PBEsol run on α-cristobalite SiO2(101) with 4.9 single silanols per nm², band of the O-H stretch of OH bonded to Si (one mode per cell) at the reacting site after the step Ru(chd)(CO)3 → Ru(chd)(CO)2* + CO (chd = 1,3-cyclohexadiene), 1.6 nm² cell (remark: the product may have lower forms) finished: d_avg of the bonds involved in the stretching mode = 0.972 Å
DD-PBE0 on HSE06 geometries run on monoclinic hafnium(IV) oxide [P21/c, monoclinic], indium-fluorine pair (In_{Hf}–F_{O}), charge +1, spin 1/2, on the O site with 3 Hf at a mean 2.08 Å, about C1 symmetry, nucleus: O with 3 Hf at 2.04 to 2.16 Å, 2.69 Å from the atom with the most spin finished: Fermi contact hyperfine coupling a_iso of ¹⁷O = -12.0 MHz, A_dip(¹⁷O) (A∥ = A_iso + 2A_dip) = -14.5 MHz, nuclear quadrupole coupling constant of ¹⁷O = -1.64 MHz, ∫(ρ↑ − ρ↓) dV over the atom's Voronoi cell = 0.085 electrons